Calculated properties

formula	space group	theory	result
MnBe3	P4/mmm	r²SCAN	density 3.93 g/cc; decomposition energy (negative if stable) 72 meV atom⁻¹; crystal binding energy relative to isolated atoms 3.77 eV per atom; density of states at the Fermi energy 0.32 per eV per atom
CsFeSiO4	F-43m	r²SCAN	V/N 18.4 A^3/atom
RaHfO3	Pm-3m	r²SCAN	density 10.01 g/cc; decomposition energy (negative if stable) -55 meV atom⁻¹; crystal binding energy relative to isolated atoms 6.84 eV per atom
Na4MnO4	Fmm2	r²SCAN+U	net magnetization 0.00 μ_B/atom